[DFT-r2SCAN] InP [F-43m], ordered alloy with C on 1 of 8 In sites, neutral In7CP8 cell of symmetry F-43m: mean a-axis lattice parameter in terms of the host cell = 5.737 Å, ΔV per C atom vs. the undoped host = -34.4 Å3
[rev-vdW-DF2] CHNH2* → NH2* + CH* on Hf/N-terminated HfN(100) (remark: this method missed its lab check; the program warned about an electronic state): activation energy from the adsorbed reactant = 0.87 eV
[DFT-PBEsol] gadolinium-doped wurtzite AlN (16.7% of cation sites), biaxially strained (0%) (0001) film, single Al40Gd8N48 SQS, coherent polarization reversal through the layered hexagonal phase (remark: the same calculation in r2SCAN+rVV10 missed its lab check; real films switch at far lower fields): intrinsic coercive field for forward switching, from the steepest slope of the energy path = 32.5 MV/cm, intrinsic Ec from the steepest slope of the path (backward) = 31.8 MV/cm
[ωB97M-V//ωB97X-D3(BJ)] gas-phase ion-pair formation e⁻ + SnH2Ph → SnH2⁺ (as loosely held pieces) + Ph⁻ + e⁻ (remark: not checked against measurements): minimum energy thermochemically required for the reaction at 0 K = 8.76 eV
[RPBE//r2SCAN+rVV10] ScF3(100) at its sixfold site, reaction Sc(acac)2* + F* + Hacac(g) → Sc(acac)3* + HF(g) at a top Sc atom (originally bonded to 6 F), 1.62 nm² cell (remark: not checked against measurements; a state may be metastable; crowded by its periodic images): reaction energy for uptake of the ligand = 2.60 eV
[DFT-HSE06] an O vacancy holding one H in amorphous In-Zn oxide (In:Zn = 1:5), mean over 7 sites with 4 Zn around the site (remark: a learned potential made the glass; not checked against measurements; the RPA puts such levels lower in energy; leaves out sites that trap nothing; some of its traps are shallow in r2SCAN, and may ionise in a larger cell): E_CBM - E(+1/-1) = -1.02 eV, (+1/-1) charge transition level below the conduction band minimum, after any downhill hop in each charge state = -1.06 eV
[HSE06 on r2SCAN+rVV10 geometries] Al0.75Sc0.25N, layered hexagonal, buckling suppressed by constraint, Y dopant on 2.08% of cation sites, σ = 0, single SQS configuration, Al35Sc12YN48 (remark: not checked against measurements): ΔE_VBM with respect to the wurtzite phase (aligned at anion sites) = 1.33 eV, lowest unoccupied level relative to that of the wurtzite phase, aligned at the anions = -0.43 eV
[HSE06 on r2SCAN+rVV10 geometries] wurtzite Zn0.750Mg0.250O, 180° domain wall, (10-10) wall plane, zigzag IDB*, single disorder realization, 216 sites (remark: not checked against measurements): domain wall formation energy per unit area = 135 mJ/m², mean barrier for sideways motion of the flat domain wall by one step = 215 mJ/m²
[PBEsol ΔSCF on r2SCAN+rVV10 geometries] pristine p(2×2)-reconstructed Si(100) with buckled dimers, I atom (bonded to Si of the surface) of reacted SiH2I2 (split into H2ISi (on Si) and I (on Si)), surface coverage 0.85 nm⁻² (remark: not checked against measurements; other products may be lower): I 3d5/2 core-electron binding energy shift (ΔCEBE) relative to I bound to Si in an isolated SiH2I2 molecule = -2.00 eV
[ωB97M-V/C-PCM//B3LYP-D4] Si–Si bond scission by HF2⁻ in water for the silicon model cluster Si(SiH3)2F–SiH3, explicit solvation by 3 further H2O, 1 mol dm⁻³ etchant, by an associative mechanism (remark: this method missed its lab check; the change with temperature is unreliable; B3LYP-D4 and ωB97M-V disagree, so the saddle may be misplaced): base-10 logarithm of the per-bond Eyring rate in s⁻¹ at 80 °C and an etchant concentration of 1 mol L⁻¹ = 0.0
[r2SCAN + Boltzmann transport with electron-phonon scattering] MoP2 (molybdenum diphosphide) [Cmc21], b > c > a (remark: this method missed its lab check on Hall coefficients for a constant mean free path; so anisotropic that a polycrystal's value can lie far from the mean): ordinary Hall coefficient R0 at 295 K in a weak field parallel to a (negative for electron-like carriers) = -33.4 ×10⁻¹⁰ m³/C, initial slope dρ_H/dB of the ordinary Hall resistivity for B ∥ b at 295 K (negative if electron-like) = -6.86 ×10⁻¹⁰ m³/C, normal Hall coefficient at 295 K in a weak magnetic field parallel to c (negative for n-type conduction) = -28.8 ×10⁻¹⁰ m³/C, orientation-averaged normal Hall coefficient at 295 K (low field, negative for n-type conduction) = -23.0 ×10⁻¹⁰ m³/C, 295 K Hall mobility calculated from directional means (phonon scattering only) = 58 cm²/(V s)
[DFT-r2SCAN] SiC (carborundum) [F-43m], slip by 1/6[11-2] on the (111) plane, glide-set slip (remark: not checked against measurements): unstable stacking fault energy γ_usf with relaxation only normal to the slip plane = 3069 mJ/m², fractional slip displacement at the energy maximum, relaxed only along the plane normal = 0.5, theoretical shear strength from the maximum slope of the γ-surface slip path, with relaxation only perpendicular to the slip plane = 54.93 GPa, generalised stacking fault energy at complete slip, with relaxation restricted to the normal direction = 16.4 mJ/m²
[PBE0-D3(BJ)/SMD//B3LYP-D4] In-P bond breaking by H2SO4(aq) in InP modeled as an In(OH)2(H2O)-PH2 cluster, pathway with the new ligand coordinating to the metal first, 3 additional explicit waters, preformed etchant complex at 1 mol/L (remark: this method missed its lab check; includes the metal's uptake of water; the metal may hold too few waters): ΔGRC relative to isolated reactants (T = 25 °C) = -81.1 kJ/mol, Gibbs free energy of the first transition state (In-O bond formation) relative to the separated reactants at 25 °C = -64.6 kJ/mol, Gibbs energy change at 25 °C from the separated reactants to the first intermediate (bond uncleaved, metal bearing a new group other than water) = -91.8 kJ/mol, relative Gibbs energy of TS2 (2 H transfers, 25 °C, separated reactants = 0) = -13.3 kJ/mol, relative Gibbs energy ΔG of INT2 (bond uncleaved, incoming non-water group bound to the metal, 25 °C, separated reactants as zero) = -58.8 kJ/mol, Gibbs free energy of TS3 (In-P bond cleavage) relative to the separated reactants at 25 °C = -24.4 kJ/mol
[harmonic transition-state theory on optB88-vdW//rev-vdW-DF2] HCOOH* dissociation to HCOO* and H* on the Ru(0001) surface with 1.9 preadsorbed EtCp ligands per nm², 1.59 nm² surface supercell (remark: the same calculation in rev-vdW-DF2 missed its lab check on clean surfaces' barriers): log10 k_fwd (s⁻¹) at 200 °C = 13.0, log10 k_fwd (s⁻¹) at 300 °C = 13.1, log10 k_fwd (s⁻¹) at 400 °C = 13.1, log10 of the reverse rate coefficient in s⁻¹ per surface site at 300 °C, for unit coverages of the reacting species = 1.9
[RPBE//rev-vdW-DF2] dissociation of adsorbed cyclo[C(CHC)CCHCHCH] into cyclo[C(CHC)CCCHCH]* and H* on Ir(111) (remark: not checked against measurements): reaction energy for separately adsorbed reactants and products = 0.08 eV
[rev-vdW-DF2] decomposition of chemisorbed or physisorbed CH3CCH to surface-bound CH2CCH and H on N/Ti-terminated TiN(100): C-H separation at the saddle point for the dissociating bond = 1.47 Å, rigid-slab imaginary frequency at the first-order saddle point, given as a positive number = 1262 cm-1, net Bader charge on the adsorbate in the activated complex = -0.19 e, ZPVE correction to the forward barrier height = -0.19 eV
[DFT-r2SCAN] H interstitial near the interfaces of a Hf0.5Zr0.5O2/SiO2/Si(001) gate stack, 2.8 Å into the amorphous SiO2 from interface 3, the second interface of SiO2 with Hf0.5Zr0.5O2, bonded to 1 O at charge +1, bonded to 1 Si at charge -1 (remark: one site in one model; shallow levels aren't counted; includes a wider rearrangement of the stack): q(EF = E_VBM), Si = 1 e, equilibrium defect charge for the Fermi level at EC of Si = -1 e
[r2SCAN molecular dynamics] bare Pt(111), one impact of a neutral 6.8 eV Xe atom, incident at 30° from the normal, on a line that passes 0.97 Å from Pt at the top and 1.60 Å from Pt at the top, slab at 0 K (remark: one trajectory, not a mean): maximum depth d_max of Xe below the topmost host atom (negative above it) = -1.89 Å, minimum over time of the distance from the projectile to the nearest Pt atom = 2.09 Å, maximum E_recoil over all Pt atoms of the slab = 2.62 eV
[RPBE ΔSCF on r2SCAN+rVV10 geometries] bare NiSi(010), in the setting Pnma, whose b is the shortest axis, F atom (in CH2F; bonded to C) of reacted CH2F2 (split into CH2F (on Si) and F (on Si)), coverage 0.89 per nm² (remark: not checked against measurements; the thin slab distorts; the surface is metastable, as it has a lower form; other products may be lower): ΔBE(F 1s) vs. F bonded to C in CH2F2(g) (adsorbate-free surface work function Φ added) = -3.64 eV
[ωB97M-V//r2SCAN+rVV10] OH-terminated amorphous HfO2 (6.7 OH nm⁻²), full inhibitor layer of acetylacetone (enol) (bound by Hacac + OH* → C5H7O2* + H2O), supercell area 1.19 nm², surface density 3.3 molecules per nm² (remark: r2SCAN+rVV10 missed its lab check on layers' densities and losses; one patch of a glass that a learned potential made): average ΔE of reaction per molecule = -0.73 eV, energy change on re-adsorption of the most loosely bound inhibitor molecule = -0.55 eV
[r2SCAN+rVV10//rev-vdW-DF2] CH3CC adsorbed on Al/Sc-terminated Al3Sc(111) (remark: the same calculation in rev-vdW-DF2 missed its lab check): formation energy w.r.t. CH4(g) + H2(g) = 3.67 eV
[r2SCAN-D4//ωB97X-D3(BJ)] dissociative attachment process e + CFI3 → F⁻ + CI3 in the gas phase (remark: not checked against measurements): minimum energy thermochemically required for the reaction at 0 K = 0.82 eV
[DFT-PBEsol] zb-GaN:Gd with Gd on 4.17% of cation sites, σ = 0, single SQS configuration, Ga46Gd2N48 (remark: not checked against measurements): a lattice parameter = 4.531 Å
[transition-state theory on HSE06-D3(BJ)//r2SCAN+rVV10] OH-terminated amorphous SiO2 (4.1 OH nm⁻²), reaction O-H* + WF6 → O-WF5* + HF at a full inhibitor layer of (dimethylamino)trimethylsilane (bound by SiMe3(NMe2) + H* → SiC3H9* + C2H7N; 2.8 per nm²), 10 Pa gas pressure, 1.45 nm² cell (remark: not checked against measurements; one patch of a glass that a learned potential made; the slab has a lower form; with estimated vibrations): base-10 logarithm of the per-site net rate in s⁻¹ at 250 °C, assuming no competing reactions = -17.8, base-10 logarithm of the per-site net rate in s⁻¹ at 400 °C, assuming no competing reactions = -14.1, base-10 logarithm of the per-site net rate in s⁻¹ at 550 °C, assuming no competing reactions = -11.7